First-principles data

Within hybrid DFT (HSE06), D022 VNi3 (I4/mmm) (remark: without LO-TO splitting) is found to have a highest-frequency Γ mode without LO–TO splitting of 286 cm^-1.

MoIr2Ga (P4/mmm, tetragonal) was studied in PET-OMat-S (machine-learned potential), where its lowest optical-branch frequency at the BZ center (negative for an imaginary mode) equals 95.12 cm^-1.

Mg2YAu2 (I4/mmm, tetragonal) was studied in DFT (r2SCAN), where its lowest optical-branch frequency at the BZ center (negative for an imaginary mode) equals 65.68 cm^-1.

Within DFT (LDA), ordered Mg0.5Cd0.5S (R-3m, rhombohedral) is found to have a theoretical band gap of 1.16 eV.